Calculated properties

| Formula | Symmetry | Method | L* (CIELAB colour) | a* (CIELAB colour) | b* | CIELAB chroma C* |
|---|---|---|---|---|---|---|
| lanthanum tungsten nitride | P4mm | DFT-r2SCAN | 62 | 0.00 | -5 | 5 |
| palladium diselenide | Pbcn | DFT-r2SCAN | 76 | 0.00 | 10 | 10 |
| SrNiPdAs2 | I-4m2 | DFT-r2SCAN | 75 | -3 | 10 | 11 |
| Ba4Pd3Zn | Pmm2 | DFT-r2SCAN | 72 | 0.00 | 0.00 | 0.00 |
| Ti3PtC | Cmcm | DFT-r2SCAN | 77 | 2 | 9 | 9 |
| YNbAl4 | F-43m | DFT-r2SCAN | 80 | 0.00 | 1 | 1 |
| BaIrAgIn2 | P4/mmm | DFT-r2SCAN | 71 | -1 | -4 | 4 |
| Fe6CoRu | R-3m | DFT-r2SCAN | 81 | 0.00 | 5 | 5 |
| Ca5Pd2Pt | I4/mcm | DFT-r2SCAN | 78 | 4 | 11 | 12 |
| Y6SiP2Te3 | C2/m | r2SCAN+rVV10 | 62 | 2 | -1 | 3 |
| LaCo2B6 | Immm | DFT-r2SCAN | 74 | 2 | 8 | 8 |
| PrZnSn | P63/mmc | DFT-r2SCAN | 75 | 3 | -2 | 3 |
| YAuGa | P-6m2 | DFT-r2SCAN | 78 | -3 | 11 | 12 |
| Y2AgGa3 | Fmmm | DFT-r2SCAN | 73 | 5 | 0.00 | 5 |
| Y3NiAl3Si2 | P-62m | DFT-r2SCAN | 76 | -2 | 0.00 | 2 |
| AgNb2Te4 | Pm | r2SCAN+rVV10 | 67 | -1 | -5 | 5 |
| Y3Cu4Si2 | P-62m | DFT-r2SCAN | 74 | -1 | -3 | 4 |
| La3SbPN | P21/m | r2SCAN+rVV10 | 65 | 0.00 | 0.00 | 0.00 |
| Ag2AuAsTe4 | P2/m | r2SCAN+rVV10 | 86 | -1 | 0.00 | 1 |
| La2PtAl6 | P-3m1 | DFT-r2SCAN | 80 | 2 | 3 | 3 |
| rubidium | I4/mmm | DFT-r2SCAN | 93 | -1 | 6 | 6 |
| TiFeNi6 | P4/mmm | DFT-r2SCAN | 86 | -1 | 2 | 2 |
| Sc6SbP2S3 | C2/m | DFT-r2SCAN | 62 | -1 | -3 | 3 |
| Ti3PtN | I4/mcm | DFT-r2SCAN | 75 | 5 | 1 | 5 |
| NbRh2Pd | P4/mmm | DFT-r2SCAN | 84 | -1 | -1 | 1 |
| YRhIn4Ga | P4/mmm | DFT-r2SCAN | 82 | -1 | 1 | 1 |
| Hf3Cu2 | I4/mmm | DFT-r2SCAN | 79 | 1 | 2 | 3 |
| Pd5Pt4In4 | I4/m | DFT-r2SCAN | 80 | 2 | 5 | 5 |
| Ta4NbGeB2 | I4/mcm | DFT-r2SCAN | 76 | 2 | 2 | 3 |
| Eu2CdAs2 | Cmc21 | r2SCAN+rVV10 | 64 | 1 | -6 | 6 |
| Sr2MgPd2Zn | Ibam | DFT-r2SCAN | 83 | -1 | 12 | 12 |
| Ni5PdZn6 | Cmmm | DFT-r2SCAN | 80 | -1 | 12 | 12 |